According to r²SCAN+rVV10, Ca2LaCu2Ge2 in R-3m has an electric field gradient Vzz at Ca of 0.17 ×10²¹ V/m², an EFG asymmetry (Ca) of 0.00, a Ca quadrupolar coupling magnitude of 0.164 MHz, a highest zero-field quadrupole resonance frequency of the Ca nuclei of 0.035 MHz, an electric field gradient Vzz at La of -2.52 ×10²¹ V/m² and an EFG asymmetry (La) of 0.00.
At the r²SCAN level, MoFeB in Pnma shows an electric field gradient Vzz at B of -0.14 ×10²¹ V/m², an EFG asymmetry (B) of 0.14, a B quadrupolar coupling magnitude of 0.134 MHz and a highest zero-field quadrupole resonance frequency of the B nuclei of 0.067 MHz.
At the r²SCAN+rVV10 level, K2Hg2PtCl8 in C2/m shows an electric field gradient Vzz at K of -0.90 ×10²¹ V/m², an EFG asymmetry (K) of 0.24, a K quadrupolar coupling magnitude of 1.32 MHz and a highest zero-field quadrupole resonance frequency of the K nuclei of 0.664 MHz.
According to r²SCAN+U, PbUF6 in Cmme has an electric field gradient Vzz at Pb of 5.89 ×10²¹ V/m² and an EFG asymmetry (Pb) of 0.27.
At the r²SCAN level, GdSiBO5 in P31 shows an electric field gradient Vzz at B of 0.62 ×10²¹ V/m², an EFG asymmetry (B) of 0.79, a B quadrupolar coupling magnitude of 0.611 MHz and a highest zero-field quadrupole resonance frequency of the B nuclei of 0.336 MHz.
According to r²SCAN, La3GaGe in Pmmn has an electric field gradient Vzz at Ga of -5.89 ×10²¹ V/m², an EFG asymmetry (Ga) of 0.10, a Ga quadrupolar coupling magnitude of 24.3 MHz, a highest zero-field quadrupole resonance frequency of the Ga nuclei of 12.2 MHz, an electric field gradient Vzz at Ge of -5.88 ×10²¹ V/m² and an EFG asymmetry (Ge) of 0.44.
According to r²SCAN, SrFe6Ge6 in P6/mmm has an electric field gradient Vzz at Sr of -0.56 ×10²¹ V/m², an EFG asymmetry (Sr) of 0.00, a Sr quadrupolar coupling magnitude of 4.14 MHz, a highest zero-field quadrupole resonance frequency of the Sr nuclei of 0.690 MHz, an electric field gradient Vzz at Fe of -2.85 ×10²¹ V/m² and an EFG asymmetry (Fe) of 0.95.
According to r²SCAN, Cu2GaAlS4 in I-4 has an electric field gradient Vzz at Ga of -0.61 ×10²¹ V/m², an EFG asymmetry (Ga) of 0.00, a Ga quadrupolar coupling magnitude of 2.52 MHz, a highest zero-field quadrupole resonance frequency of the Ga nuclei of 1.26 MHz, an electric field gradient Vzz at Al of -0.165 ×10²¹ V/m² and an EFG asymmetry (Al) of 0.00.
At the r²SCAN level, LaNiPtSn2 in P4/nmm shows an electric field gradient Vzz at La of 0.71 ×10²¹ V/m², an EFG asymmetry (La) of 0.00, a La quadrupolar coupling magnitude of 3.53 MHz, a highest zero-field quadrupole resonance frequency of the La nuclei of 0.757 MHz, an electric field gradient Vzz at Ni of -1.42 ×10²¹ V/m² and an EFG asymmetry (Ni) of 0.00.
According to r²SCAN, Tl2ScNb6Cl18 in R-3 has an electric field gradient Vzz at Nb of -5.74 ×10²¹ V/m², an EFG asymmetry (Nb) of 0.44, a Nb quadrupolar coupling magnitude of 44.4 MHz and a highest zero-field quadrupole resonance frequency of the Nb nuclei of 7.28 MHz.
At the r²SCAN level, La2PdPtZn in P21/m shows an electric field gradient Vzz at Pd of 9.27 ×10²¹ V/m², an EFG asymmetry (Pd) of 0.92, a Pd quadrupolar coupling magnitude of 148 MHz, a highest zero-field quadrupole resonance frequency of the Pd nuclei of 39.6 MHz, an electric field gradient Vzz at Zn of -3.01 ×10²¹ V/m² and an EFG asymmetry (Zn) of 0.02.
According to r²SCAN, ZrTaMo in Imma has an electric field gradient Vzz at Zr of -0.84 ×10²¹ V/m², an EFG asymmetry (Zr) of 0.02, a Zr quadrupolar coupling magnitude of 3.57 MHz, a highest zero-field quadrupole resonance frequency of the Zr nuclei of 1.07 MHz, an electric field gradient Vzz at Ta of -6.13 ×10²¹ V/m² and an EFG asymmetry (Ta) of 0.77.